According to r2SCAN+U, Cd4NiO5 in C2/m has a maximum atomic magnetic moment μ_max of 1.71 μB, a magnetisation μ_0M of 0.00 T and an energy change from FM to the most stable non-FM ordering of -1 meV per magnetic atom.